Simulation summary

Hf3GaC2 (hafnium gallium carbide) (P63/mmc, no. 194) / PET-MAD-S 1.6 (machine-learned potential) / wavenumber of the lowest-lying optical phonon at the Brillouin zone centre (negative if imaginary) 44.26 cm-1
C11H6ClO3P (P-1, no. 2) / r²SCAN+D3(BJ) / wavenumber of the lowest-lying optical phonon at the Brillouin zone centre (negative if imaginary) 34.20 cm-1
BaGe3S4 (Cmmm, no. 65) / PET-OMat-S (machine-learned potential) / wavenumber of the lowest-lying optical phonon at the Brillouin zone centre (negative if imaginary) -193.5 cm-1
Cs2Sc2Bi2S (I4/mmm) / PET-MAD-S 1.6 (machine-learned potential) / wavenumber of the lowest-lying optical phonon at the Brillouin zone centre (negative if imaginary) 43.63 cm-1
TiNb2Pb intermetallic (P42/mmc, no. 131) / HSE06 / wavenumber of the lowest-lying optical phonon at the Brillouin zone centre (negative if imaginary) 64.66 cm-1
MgHgCdS3 (P3m1) / PBEsol / wavenumber of the lowest-lying optical phonon at the Brillouin zone centre (negative if imaginary) 19.98 cm-1
BiPb2SbTe5 (P1, no. 1) / PET-MAD-S 1.6 (machine-learned potential) / wavenumber of the lowest-lying optical phonon at the Brillouin zone centre (negative if imaginary) 14.49 cm-1
V3In intermetallic (P4/mmm, no. 123) / vdW-DF2 / wavenumber of the lowest-lying optical phonon at the Brillouin zone centre (negative if imaginary) 125.7 cm-1